Computed values

According to HSE06 ΔSCF, an O atom (bonded to 2 Si at 1.63 to 1.64 Å with an angle of 141°; 0.4 Å into the Si from the interface) in a stack of compressively strained SiO2/Si(001) (1.5% biaxial) (remark: atoms' shifts narrowly missed their lab check; one small model of the interface; includes this model's interface dipole) has a core-level O 1s binding-energy shift (relative to the mean line inside the amorphous SiO2) of -1.47 eV.
At the r2SCAN ΔSCF level, an In atom (neighbours O at 2.02, 2.03, 2.09 and 2.16 Å; nearest metal In at 3.23 Å; 2.1 Å from the defect) at an O vacancy (charge +2; the missing O was bonded to 3 In; nearest metals In at 2.1 Å, In at 2.2 Å, In at 2.3 Å, In at 3.2 Å and In at 3.3 Å) in amorphous In-Ga-Zn-O (In:Ga:Zn = 3:1:1) (remark: not checked against measurements; a learned potential made the glass; without the cell's charged background, about 0.2 eV higher per unit of positive charge) shows a core-level In 3d binding-energy shift (relative to its element's mean in the defect-free film) of 0.42 eV.
At the RPBE//r2SCAN+rVV10 level, the reaction Si2H6(g) + Cl* → SiH3* + SiH3Cl(g) (exchange with a surface group; the two bonds swap partners) at a surface Si atom that is rebonded to a step on Si(001)-(2×1)-Cl surface with SB steps (rebonded) (surface supercell of 4.73 nm²) (remark: not checked against measurements; includes a rearrangement after desorption) shows an overall barrier (largest rise from any state to a later one, desorption included) of 3.04 eV.
According to ωB97M-V//ωB97X-D3(BJ), gaseous FeCl3⁺ (quintet, cation of: iron trichloride) (remark: a ground state's spin is unsure; spin-contaminated) has an electronic energy of the septet relative to the quintet of 0.02 eV.
According to RPBE//rev-vdW-DF2, the reaction Ru(EtCp)(dmpd)* → Ru(cyclo[C(CH2CH2)CHCHCHCH])(dmpd)* + H* on Ru(10-11) (dmpd: 2,4-dimethylpentadienyl) (remark: the reactant is unbound in this method, so this means little) has an activation barrier from the adsorbed reactant of 1.29 eV.
According to r²SCAN, O at the Mo/β-Si3N4 coincidence phase boundary, (110) plane of Mo against (0001) plane of β-Si3N4 (most stable site, solute coverage 1 atom per 1.05 nm², 15:2 coincidence cell, 19.5° rotation, Si3N4 strained 3.6% and 1.5%) (remark: an idealized interface, with no sites tried inside the Si3N4) has a shortest O-Si distance from the solute of 1.64 Å, a shortest O-Mo distance from the solute of 2.08 Å, a Bader charge of the O solute of -1.48 e, a Hirshfeld magnetic moment of the O solute of 0.00 μB and a Voronoi volume of the O solute of 11.3 Å³.
At the RPBE//r2SCAN+rVV10 level, an inhibitor layer of dichlorodimethylsilane (bound by SiMe2Cl2 → SiC2H6Cl* + Cl*) on clean TiN(100) (supercell area of 1.78 nm²) (remark: r2SCAN+rVV10 missed its lab check on layers' densities and losses; its electronic state is in doubt) shows a saturation coverage (until sites run out or further molecules gain over 0.5 eV less than the first) of 1.7 molecules per nm².
According to r2SCAN-D4//ωB97X-D3(BJ), bond scission in a free RhCl(CO) molecule to form RhCl and CO (remark: not checked against measurements; a ground state's spin is unsure) has a bond dissociation energy at 0 K of 2.37 eV.
According to r²SCAN, the intrinsic-type stacking fault on the (111) plane of gold in Fm-3m, #225 (using a short periodic cell) (remark: rough) has an expansion normal to the fault of 0.05 Å.
According to RPBE on r2SCAN geometries, interstitial Pt (Pt_{i}) diffusion in titanium carbide in Fm-3m, #225 (remark: not checked against measurements) has a migration barrier (in all three dimensions) of 2.90 eV, a solution energy at the highest saddle (against bulk Pt) of 9.41 eV, an energy of the true interstitial above the lowest form, where it takes a host atom's site of 2.76 eV and a migration barrier as a true interstitial, never resting on a host atom's site of 0.57 eV.
At the r2SCAN+rVV10 level, the reaction EtOH → OEt* + H* (by O-H scission, opening one of the surface's Si-O bonds; EtOH = ethanol) on amorphous SiO2 with 4.1 OH per nm² (1.45 nm² cell) (remark: not checked against measurements; one patch of a glass that a learned potential made; the slab has a lower form) shows a reaction energy (from the separated reactants to the adsorbed products) of -0.85 eV.
According to transition-state theory on RPBE-D3(0) on r2SCAN+rVV10 geometries, one Xe atom on free-standing monolayer h-BN with a four-atom hole (one N and its three neighbours) whose 6 rim atoms are replaced by O (remark: not checked against measurements; rough, by a factor of ten or more; no tunnelling) has a log10 of the rate of crossing the barrier through the sheet in s⁻¹ (per opening, from the gas at 1 bar, 25 °C) of -51.4 and a log10 of the rate of crossing the barrier through the sheet in s⁻¹ (per opening, from the gas at 1 bar, 400 °C) of -19.6.
At the transition-state theory on r2SCAN-D4//PBE0-D3(BJ) level, the gas-phase reaction Ge(hmds)2 + HF → GeF(hmds) + SiMe3(NHSiMe3) (hmds: bis(trimethylsilyl)amido) (remark: not checked against measurements; the reactants first form a complex; the barrier from the reactants' complex may be much higher) shows a log10 of the rate per molecule in s⁻¹ under 100 Pa of the co-reactant (200 °C) of 4.8, a log10 of the rate per molecule in s⁻¹ under 100 Pa of the co-reactant (300 °C) of 4.4 and a log10 of the rate per molecule in s⁻¹ under 100 Pa of the co-reactant (400 °C) of 4.1.
According to scalar-relativistic r2SCAN, a two-atom system of uncharged N and Tl in free space (spin-polarized (unrestricted), lowest state found) has an expectation value of S² (1.1 Å apart) of 0.00, an expectation value of S² (1.2 Å apart) of 0.00, an expectation value of S² (1.3 Å apart) of 0.00, an expectation value of S² (1.4 Å apart) of 0.00, an expectation value of S² (1.5 Å apart) of 0.00 and an expectation value of S² (1.6 Å apart) of 0.00.
At the PBE0-D3(BJ)/SMD//B3LYP-D4 level, the conversion of HF and Ge(OH)2(SiH3)2 to GeF(OH)2(SiH3) and SiH4 in an aqueous medium (undissociated solutes at 1 mol L⁻¹ in pure water, no explicit solvent molecules) (remark: checked against only a few measurements; the continuum hydrates HF too weakly) shows a Gibbs energy of reaction at 25 °C of -56.6 kJ/mol.
At the PBEsol level, CrB-type niobium monoboride (remark: not checked against measurements) shows a ballistic conductance per area (across the (001) plane) of 0.588 ×10¹⁵ S/m², a ballistic conductance per area (across the (100) plane) of 0.463 ×10¹⁵ S/m², a ballistic conductance per area (across the (010) plane) of 0.575 ×10¹⁵ S/m², a ballistic conductance per area (across the (110) plane) of 0.478 ×10¹⁵ S/m², a ballistic conductance per area (across the (101) plane) of 0.514 ×10¹⁵ S/m² and a ballistic conductance per area (across the (011) plane) of 0.587 ×10¹⁵ S/m².